Calculated properties

Task: estimate the optB88-vdW//rev-vdW-DF2 result for the dissociation of adsorbed MoF5 into adsorbed MoF4 and F on Mo/Si-terminated tetragonal MoSi2(110) (remark: this method puts whole depositions too far uphill).
Answer: energy change of the surface reaction, each species adsorbed on its own -0.63 eV

Q: What does DD-PBE0 on HSE06 geometries give for the Sc-Be pair (ScSi–BeSi) in 4H-CSi (4H polytype, charge -2, spin 1/2, on the hexagonal site of Si and the quasi-cubic site of Si, about Cs symmetry, nucleus: Si with 4 C at 1.83 to 1.90 Å, 1.83 Å from the atom with the most spin, mean of 2 alike) (remark: the isotropic part lacks core polarization)?
A: The isotropic hyperfine constant a(²⁹Si) is 27.5 MHz and the anisotropic ²⁹Si hyperfine constant b (A∥ = a + 2b) is 0.35 MHz.

Q: What does harmonic transition-state theory on RPBE//rev-vdW-DF2 give for the reaction Ru(C6H6)(tmm)* → Ru(cyclo[CCHCHCHCHCH])(tmm)* + H* on Ru(0001) precovered with 10.1 H per nm² (1.59 nm² cell, tmm: trimethylenemethane) (remark: the barrier may be too high, as the path starts above the reactants' lowest state; the search may have missed a lower arrangement of the layer; any barrier to entering the layer is left out; may be too fast, as any rise to the separated fragments isn't counted)?
A: The common logarithm of the reaction probability per surface collision from the gas phase at 300 °C, layer blocking not included is -12.1.

Q: What does PBE0-D3(BJ)//ωB97X-D3(BJ) give for the gas-phase dissociative electron attachment e⁻ + MgCp(OtBu) → MgCp + OtBu⁻ (remark: not checked against measurements)?
A: The thermodynamic threshold energy at 0 K is 2.24 eV.

Task: estimate the r2SCAN+rVV10 with HSE06 band edges result for a Pd-for-Ge substitution (PdGe) in triclinic Ge4S3Se (space group #2) (ordered alloy, host site 2i (neighbors: 2 × S, 1 × Se, ⟨d⟩ = 2.48 Å)) (remark: a charge may not be stable; such peaks were too low in GaN).
Answer: vertical emission energy for radiative hole capture by the -2 state 0.57 eV

Task: estimate the HSE06 ΔSCF on r2SCAN+rVV10 geometries result for a Cl atom (bonded to Zn of the surface; accepting an H bond from O) of reacted SiHCl3 (split into Cl2HSi (on O) and Cl (on Zn)) on hydroxyl-terminated wurtzite ZnO(0001) with bridging OH at a surface density of 5.6 nm⁻² (adsorbate coverage of 0.92 per nm²) (remark: its lab check passed, but had no case like this; the slab has an unscreened polarization field; the slab's own field lowers the top's lines by roughly 0.2 eV against the substrate's; other products may be lower).
Answer: EB(Cl 2p3/2) (adsorbate-free surface E_vac = 0, calibrated to one experimental line) 201.21 eV

Q: What does GGA-PBEsol give for the band of the Si-H stretch of SiH bonded to three Si (5 modes per cell) at the reacting site before the step Si-H* + MoOCl4 → Si-MoOCl3* + HCl on Si(100)-(2×1):H with one H bonded to each Si of every dimer (cell area 1.2 nm²) (remark: not checked against measurements; rough, from few k-points)?
A: The infrared intensity per cell, sum of the two in-plane polarizations is 94 km/mol.

Q: What does HSE06 on r2SCAN geometries give for an In atom (bonded to 5 O at 2.05 to 2.24 Å) in amorphous mixed oxide of indium, gallium and zinc in the atomic proportions 3:2:1 (non-defective cell, melt-quench realization 4) (remark: such values missed their lab check, which had only other elements; a learned potential made the glass)?
A: The indium-115 quadrupolar coupling C_Q is 290 MHz.

Q: What does ωB97M-V/SMD//B3LYP-D4 give for the second intermediate in the aqueous cleavage of the Sc-N bond of ScCl2(H2O)-NHSc(OH)2(H2O) (a cluster model of ScN) by H2O2 (keeping its O-O bond) (3 further explicit waters, etchant at 1 mol/L, a path on which the metal first binds the new group; at this point: with the bond whole and a new group other than water on the metal)?
A: The Wiberg bond index of the Sc–N bond to the leaving group is 0.49, the IAO-derived charge of the scandium center is 1.18 e and the leaving N atom charge (IAO) is -0.98 e.

Q: What does HSE06 ΔSCF on r2SCAN+rVV10 geometries give for a surface Hf atom (bonded to 5 O, and to 2 F of the adsorbate; 0.9 Å below the adsorbate-free surface's top heavy atom) beside intact adsorbed MoF6 on bare m-HfO2(001) surface (adsorbate coverage of 0.95 per nm²) (remark: its lab check passed, but had no case like this; the surface is metastable, as it has a lower form; partly dissociated, with a bond stretched by over 18%; its calibration, in a metal, may not carry over; at best metastable, as a reacted form is lower; a bond of the surface opens; less sure for a transition metal in a compound)?
A: The EB(Hf 4f7/2) (adsorbate-free surface E_vac = 0, calibrated to one experimental line) is 22.67 eV.

Task: estimate the r²SCAN result for an ordered alloy with P on 1 of 16 Ge sites in Ge (space group Fd-3m) (neutral Ge15P cell of symmetry R3m, in tension along [111], other stresses relaxed).
Answer: true stress at 15% elongation 12.0 GPa, true stress at 17.5% elongation 12.4 GPa and true stress at 20% elongation 12.1 GPa

Task: estimate the DD-r2SCAN result for the F-C pair (F_i–C_Si) in alpha-quartz O2Si (net magnetization 0 μB (q = +1), 1 μB (q = 0)) (remark: the same atoms are lower as another defect; a lower electronic state was found; it has rearranged away from the named sites; such values missed their lab check).
Answer: photon energy of vertical emission on electron capture at charge +1, if radiative 1.49 eV and vertical excitation energy from the VBM to the defect level, initial charge state +1 9.09 eV

Q: What does r²SCAN give for beryllium- and germanium-codoped wurtzite GaN, with 4.17% and 4.17% of cation sites occupied, respectively (zero external stress, random alloy modelled by one Ga44Be2Ge2N48 SQS) (remark: not checked against measurements)?
A: The unit-cell edge length a is 3.168 angstrom and the unit-cell parameter c is 5.159 angstrom.

Q: What does DD-r2SCAN give for the vacancy-In pair (VGa–InGa) in GaN (gallium nitride) (net magnetization 3 μB (q = 0), 2 μB (q = -1)) (remark: the spin is unsure; from an extrapolated curve; such barriers missed their lab check, and real ones can be far lower)?
A: The height of the crossing point above the initial-state minimum in the configuration coordinate diagram, electron capture at q = 0 is 1.02 eV.

Q: What does B3LYP-D4/C-PCM give for the first intermediate in the aqueous cleavage of the Si-N bond of Si(NH2)F2-N(SiH3)2 (a cluster model of silicon nitride) by two HF (3 further explicit waters, etchant at 1 mol/L, its parts already together, associative path; at this point: adduct)?
A: The Si(central)–N(leaving) bond length is 1.721 angstrom.

Task: estimate the r²SCAN result for a Pt-for-Ti substitution (PtTi) in rutile O2Ti (space group #136) (net magnetization 2 μB (q = +2), 1 μB (q = +1)) (remark: the spin is unsure; depends on the cell's size; from an extrapolated curve; such barriers missed their lab check, and real ones can be far lower).
Answer: Marcus barrier height for electron trapping at the defect with charge +2 1.30 eV

Q: What does rev-vdW-DF2 on r2SCAN+rVV10 geometries give for one Ca atom on free-standing monolayer 1T-HfSe2 with two Se vacancies, one in each face and as close as they can be (remark: the same calculation in r2SCAN+rVV10 missed its lab check; the empty opening is metastable)?
A: The binding energy at the most stable site, relative to the free atom (positive = bound) is 2.76 eV and the energy at the most stable site relative to an adatom on the pristine sheet is 0.47 eV.

Task: estimate the HSE06 at r2SCAN's lattice result for the Cu-N pair (Cu_i–N_O) in alpha-Al2O3 (space group #167) (defect charge +1, C1 point symmetry).
Answer: average N–Al bond length (2 bonds of the defect N, 80-site supercell, single k-point) 1.900 angstrom

Task: estimate the LDA on PBEsol geometries result for randomly placed Sb atoms on Si sites in TiSi2 (space group Fddd) (11.9 per 100 lattice sites, or 18% of the Si sites).
Answer: g(EF), electronic density of states per atom at the Fermi level 0.23 states/(eV atom)

Task: estimate the LAK on r2SCAN geometries result for a hydroxyl's O at an O vacancy holding two H (charge +2) in amorphous mixed oxide of indium, gallium and zinc in the atomic proportions 1:3:2 (remark: such values missed their lab check; a learned potential made the glass; some sites include a lasting rearrangement of the glass).
Answer: average magnitude of C_Q = e²qQ/h for ¹⁷O across 8 sites 6.37 MHz, lowest absolute value of C_Q(¹⁷O) across 8 sites 3.80 MHz, max abs(C_Q) of ¹⁷O over 8 sites 7.60 MHz and spread (1 s.d.) in the absolute value of the nuclear quadrupole coupling constant C_Q of ¹⁷O among 8 sites 1.17 MHz

Q: What does r2SCAN ΔSCF on r2SCAN+rVV10 geometries give for a C atom (in C6H5CoO; bonded to O and Co, and to Cu of the surface) of the adsorbed product of the step CoCp(CO)2 → Co(C5H5)(CO)* + CO* on bare Cu(111) (coverage 1.14 per nm²) (remark: its lab check passed, but had no case like this; not fully relaxed in its magnetic state; the product may have lower forms)?
A: The BE(C 1s) relative to the Fermi edge with single-line experimental calibration is 285.70 eV.

Q: What does HSE06 on r2SCAN geometries give for an In atom (bonded to 5 O; 3.05 Å from the defect) at an O vacancy (charge 0; the missing O was bonded to 3 In and 1 Zn; nearest metals Zn at 1.6 Å, In at 2.0 Å, In at 2.0 Å, In at 2.9 Å and In at 3.1 Å) in amorphous In-Zn oxide (In:Zn = 1:1) (remark: such values missed their lab check, which had only other elements; a learned potential made the glass)?
A: The indium-115 quadrupolar coupling C_Q is -94 MHz.

Q: What does HSE06 give for an H interstitial defect near the Si3N4–GaN(1-100) interface (depth 2.2 Å in GaN from interface 2, N-bonded (1) at charge +1, Ga-bonded (3) at charge -1) (remark: one site in one model)?
A: The total spin moment in charge state -1 is 0.00 Bohr magnetons, the shortest bond length of the H atom, to Ga, charge state -1 is 1.773 angstrom and the intrinsic atomic orbital (IAO) partial charge of H in charge state -1 is -0.24 e.

Q: What does HSE06 on r2SCAN geometries give for an O atom (bonded to 1 In and 2 Ga; 3.90 Å from the defect) at an O vacancy holding one H (charge -1; as H on metal; the missing O was bonded to 2 In, 1 Ga and 1 Zn; nearest metals In at 1.7 Å, Ga at 2.0 Å, In at 2.4 Å, Zn at 2.7 Å and Zn at 3.4 Å) in low-density amorphous InGaZnO4 (4.75 g/cm³) (remark: such values missed their lab check; a learned potential made the glass; it may ionize in a larger cell; metals trap two of the electrons, and in HSE06 such forms are almost never as stable as charge +1)?
A: The ¹⁷O QCC (C_Q) is 5.07 MHz.